DFT results

With r²SCAN+D4, we obtain for Bi₃Sb₄ (R3̄m) a largest principal plasma frequency of 10.11 eV, a ρλ figure of merit of 7.7 10⁻¹⁶ Ω m², a ρ0λ along the optimal transport axis of 7.6 10⁻¹⁶ Ω m² and a worst-axis ρλ product of 8.1 10⁻¹⁶ Ω m².

With r²SCAN+D4, we obtain for Sb₂Te (P3̄m1) a largest principal plasma frequency of 9.36 eV, a ρλ figure of merit of 8.6 10⁻¹⁶ Ω m², a ρ0λ along the optimal transport axis of 8.0 10⁻¹⁶ Ω m² and a worst-axis ρλ product of 9.0 10⁻¹⁶ Ω m².